compound & space group & case & functional & computed electronic band gap [eV] & observed \\
\hline
trigonal YLuN2 (yttrium lutetium nitride) & P-3m1 & - & HSE06 & 0.99 & - \\
triclinic B5P2AsSb2 & P1 & P1 order with 67% unlike pairs & HSE06 & 1.57 & - \\
orthorhombic Sr4As2ClBr & Imma & - & HSEsol & 1.22 & - \\
tetragonal Mn2IrCo2PdGa2 & P-4m2 & at 8 GPa & LAK & 0.00 & - \\
Ag3Ga & Pm-3m & - & HSE06 & 0.00 & - \\
trigonal Hf2ZrNbS8 (hafnium zirconium niobium sulfide) & P3m1 & at 4 GPa & HSE06+D3(BJ) & 0.00 & - \\
monoclinic Rb2AgTlF6 (rubidium silver thallium fluoride) & C2/m & - & GLLB-SC & 3.21 & - \\
SrPbH2O2ClBr & P3m1 & -0.8% uniaxial strain along [11-20] & PBEsol & 2.87 & - \\
monoclinic HfZr2NiSi4 (hafnium zirconium nickel silicide) & Pm & - & MS2 & 0.00 & - \\
orthorhombic La4BiAs2Te & Cmmm & - & TASK & 0.00 & - \\
OII-HfO2 & - & - & TASK & 4.64 & HfO2 (amorphous): band gap = 5.7 eV (electron energy loss spectroscopy) \\
cubic Ti-Co-Ni-Al compound TiCoNiAl & F-43m & - & HISS & 0.00 & - \\